Simulation summary

[r²SCAN] Si substituting for Ni at the (101) twin boundary in MnP-type NiSi, one antisite atom per 1.01 nm² (remark: not checked against measurements; the fracture surfaces are metastable): Rice-Wang change in the work of separation per antisite atom (negative if embrittling) (antisite atom left where the cleavage finds it) = -0.80 eV, change in the work of separation per area (antisite atom left where the cleavage finds it) = -0.13 J/m², free-surface segregation energy from a substitutional site in bulk NiSi (negative if bound) (antisite atom left where the cleavage finds it) = -2.66 eV
[rev-vdW-DF2//r2SCAN+rVV10] α-cristobalite SiO2(101) with a single-silanol surface concentration of 4.9 × 10¹⁴ cm⁻², reaction O-SiH2I* + NH2 → O-SiHI* + NH3 (hydrogen abstraction by a radical; following O-H* + SiH2I2 → O-SiH2I* + HI; the grafted Si is bonded to one O of the surface), cell area 1.63 nm² (remark: not checked against measurements; depends by tenths of an eV on whether the radical is hydrogen-bonded; depends on whether the radical takes a hydrogen bond): activation barrier (from the adsorbed state) = -0.03 eV, transition-state energy (relative to the separated reactants) = -0.63 eV, reverse barrier (from the adsorbed products) = 1.09 eV, overall barrier (largest rise from any state to a later one, desorption included) = 0.65 eV
[r2SCAN+rVV10] one adsorbed Ge atom on an Ir(111) substrate (remark: this method missed its lab check on barriers): hopping diffusion barrier in the easiest direction = 0.207 eV
[TASK on r2SCAN geometries] InGaZnO4:Ti (R3m, 25% substitution on the Ga site, [Ti] = 3.1×10²¹ cm⁻³), crystal with separate Ga and Zn layers, neutral dopants in a periodic supercell, undoped r2SCAN lattice parameters, without SOC (remark: not checked against measurements; dopant states pin the Fermi level, so the carrier count is an estimate): mean energy of the lowest minority-spin Ti d level in the conduction band (above the valence band edge) = 4.91 eV, bottom of the lowest minority-spin Ti d level in the conduction band (above the valence band edge) = 4.79 eV, top of the lowest minority-spin Ti d level in the conduction band (above the valence band edge) = 5.07 eV, filling of the lowest minority-spin Ti d level in the conduction band = 0.0 %, share on Ti of the lowest minority-spin Ti d level in the conduction band = 62 %
[rev-vdW-DF2] CH2C* + O* → CHC* + OH* on Ru(10-11) (remark: not checked against measurements): reaction energy (each species adsorbed separately) = 0.28 eV
[r²SCAN] Zn at the coincidence-site-lattice interface Ru(0001)/β-Si3N4(0001), area per solute 1.58 nm², supercell with 25:3 surface cells, rotation angle 30°, in-plane strains in Si3N4 of 2.6% and 2.6% (remark: not checked against measurements; an idealized interface, with no sites tried inside the Si3N4): free-surface segregation energy from a substitutional site in bulk Ru (negative if bound) (solute on the Ru fracture surface) = -1.47 eV
[r2SCAN+rVV10//rev-vdW-DF2] reaction Mo(N(CH3)2)4* + H* → Mo(N(CH3)2)3* + HN(CH3)2* on Mo(110) precovered with 11.4 H per nm², supercell area of 1.75 nm² (remark: the same calculation in rev-vdW-DF2 missed its lab check on clean surfaces' barriers): activation barrier from the separately adsorbed reactants = 1.52 eV
[a collision-limit estimate on ωB97M(2)//PBE0-D3(BJ)] gas-phase reaction Si(CH2tBu)(OMe)3 → Si(OMe)3 + CH2tBu (remark: not checked against measurements): log10 of an upper bound on the high-pressure rate constant in s⁻¹ (200 °C) = -23.2, log10 of an upper bound on the high-pressure rate constant in s⁻¹ (300 °C) = -15.5, log10 of an upper bound on the high-pressure rate constant in s⁻¹ (400 °C) = -10.1
[HSE06] MgO (Fm-3m), N on O's site, charge +1, spin 1, about D3d symmetry: net spin on all the Mg atoms = 0.06 electrons, net spin on all the N atoms = 1.52 electrons, net spin on all the O atoms = 0.42 electrons
[B2GP-PLYP-D3(BJ)//ωB97X-D3(BJ)] the gas-phase dissociation CClBr2 → CClBr + Br (remark: not checked against measurements): bond dissociation energy at 0 K = 2.31 eV
[transition-state theory on ωB97M(2)//PBE0-D3(BJ)] gas-phase reaction Sn(NHMe)4 → SnH(NHMe)3 + HN=CH2 (remark: not checked against measurements): log10 of the high-pressure rate constant in s⁻¹ (200 °C) = -13.2, log10 of the high-pressure rate constant in s⁻¹ (300 °C) = -8.6, log10 of the high-pressure rate constant in s⁻¹ (400 °C) = -5.3
[LAK on r2SCAN geometries] InGaZnO4:Zr (R3m) at a doping concentration of 7.7×10²⁰ cm⁻³ (6.25% of In replaced), crystal with separate Ga and Zn layers, neutral dopants in a periodic supercell, undoped r2SCAN lattice parameters, without SOC (remark: not checked against measurements): calculated band gap of the undoped host = 1.978 eV
[r²SCAN] amorphous indium gallium zinc oxide with an atomic ratio of In:Ga:Zn = 2:2:1, O atom (bonded to 1 In, 1 Ga and 1 Zn; 3.86 Å from the defect) at interstitial H (charge +1; as a hydroxyl; nearest metals Ga at 2.4 Å, In at 2.5 Å, Ga at 2.5 Å, Zn at 2.6 Å and Ga at 2.9 Å) (remark: such values missed their lab check; a learned potential made the glass): quadrupole coupling C_Q of ¹⁷O = 4.87 MHz, field-gradient asymmetry η = 0.39
[r2SCAN+rVV10] fluorinated wurtzite ZnO(10-10), with 11.9 F per nm², top Zn atom (originally bonded to 4 F and 1 O) carrying 1 py (py = pyridine), 1.34 nm² cell (remark: a state may be metastable; the surface is metastable, as it has a lower form): Bader charge of the Zn atom = 1.41 e, total Bader charge of the ligands = 0.16 e, outward displacement of the Zn atom = -0.04 Å, length of the Zn atom's shortest bond to the surface = 1.95 Å, number of the Zn atom's remaining bonds to the surface = 4
[r²SCAN] Ti-terminated C49 TiSi2(010) / 7 atomic planes of N-terminated rock-salt TiN(111) / Ti-terminated C49 TiSi2(010) junction, listed bottom to top, 3:5:3 surface-cell match, strain ≤ 2.2%, close-packed rows parallel (remark: an idealized interface; a lower structure may exist): net Bader charge per area of the lower TiSi2 = 9.8 e/nm², net Bader charge per area of the TiN = -19.6 e/nm², net Bader charge per area of the upper TiSi2 = 9.8 e/nm²
[PBE0-D3(BJ)//ωB97X-D3(BJ)] gaseous COF2, name: carbonyl fluoride (remark: not checked against measurements): adiabatic electron affinity = 0.08 eV, anion vertical detachment energy = 2.14 eV